{"compound": "TaNb3Mo", "space_group": "P-1", "system": "(010) surface, 10.3 Å film", "method": "GGA-PBEsol", "vacuum work function [eV]": 3.8}
{"compound": "Nb3Au2", "space_group": "I4/mmm", "system": "(110) surface, 7.2 Å film", "method": "r²SCAN", "vacuum work function [eV]": 4.6}
{"compound": "CrB2(11-20) slab", "space_group": "R-3m", "system": "7.2 Å slab", "method": "GGA-PBEsol", "vacuum work function [eV]": 5.1, "observed": "CrB2 (P6/mmm): work function 3.18 eV (extrapolated to 0 K from linear high-temperature dependence)"}
{"compound": "YPdNiIn(1 1 0) slab", "space_group": "F-43m", "system": "9.3 Å slab", "method": "r2SCAN+rVV10", "vacuum work function [eV]": 3.5}
{"compound": "AuZn5", "space_group": "P21/m", "system": "(010) surface, 4.0 Å film", "method": "r²SCAN", "remark": "doubtful", "vacuum work function [eV]": 3.9}
{"compound": "TaMoSi(0 1 0) slab", "space_group": "Ima2", "system": "6.0 Å slab", "method": "vdW-DF-cx", "vacuum work function [eV]": 3.8}
{"compound": "VSnO4(1 1 0) slab", "space_group": "I41md", "system": "4.6 Å slab", "method": "GAM", "vacuum work function [eV]": 5.5}
{"compound": "Au3Ag6In2", "system": "(001) film, about 10 Å thick (on the ordered crystal's own axes)", "method": "HISS", "vacuum work function [eV]": 4.2}
{"compound": "Rh3Pt", "space_group": "P63/mmc", "system": "(0001) surface, 8.8 Å film", "method": "GGA-PBEsol", "vacuum work function [eV]": 5.5}
{"compound": "V2ZnN(10-10) slab", "space_group": "P63/mmc", "system": "5.0 Å slab", "method": "GGA-PBEsol", "vacuum work function [eV]": 4.1}
{"compound": "MnFeAl2(1 1 0) slab", "space_group": "Fm-3m", "system": "4.1 Å slab", "method": "GGA-PBEsol", "vacuum work function [eV]": 4.6}
{"compound": "ordered HfTa0.5Nb0.5O4(1 0 0) slab", "space_group": "Cmm2", "system": "10.2 Å slab", "method": "r²SCAN", "remark": "doubtful: a label or description may not fit the structure that was computed", "vacuum work function [eV]": 3.9}
{"compound": "ZrCo2P2(1 0 0) slab", "space_group": "I4/mmm", "system": "7.3 Å slab", "method": "HSE06", "remark": "doubtful", "vacuum work function [eV]": 4.4}
{"compound": "PdNiCuIn2(11-20) slab", "space_group": "P3m1", "system": "4.3 Å slab", "method": "HSE06", "vacuum work function [eV]": 4.3}
{"compound": "Pt2Ni5Ga2(1 1 0) slab", "space_group": "C2/m", "system": "10.1 Å slab", "method": "r²SCAN", "vacuum work function [eV]": 4.9}
{"compound": "RuWO5", "space_group": "Pmma", "system": "(110) surface, 6.7 Å film", "method": "GGA-PBEsol", "vacuum work function [eV]": 5.4}